Simulation summary

We ran PBEsol on tetragonal LiCuH in P4/mmm and found that its lowest optical phonon at the zone centre (negative if imaginary) is 249.4 cm⁻¹.
We ran vdW-DF on monoclinic Ca$_2$SnF$_8$ in C2/m (+2.25% shear, axes [010] and [001]) and found that its energy relative to the unstrained cell is 0.256 meV/atom and its shear stress is 0.241 GPa.